Simulation summary

At the PBEsol ΔSCF on HSE06 geometries level, an In atom (bonded to 5 O at 2.06 to 2.20 Å; 2.6 Å from the defect's centre; 3.2 Å into the amorphous In3GaZn2O8 from the interface) at N on O's site with added H (charge +3; spin moment 1 μB; 1.8 Å into the amorphous In3GaZn2O8 from the interface) in a stack of amorphous HfO2 on amorphous In3GaZn2O8 (remark: atoms' shifts narrowly missed their lab check; one small model of the interface; includes a wider rearrangement of the stack; atoms move off their sites; a lower structure may be missing) shows an initial-state In 3d binding energy shift relative to the same atom in the defect-free structure of 0.64 eV and a core-hole screening contribution to the In 3d shift with respect to the same atom in the absence of the defect of 0.02 eV.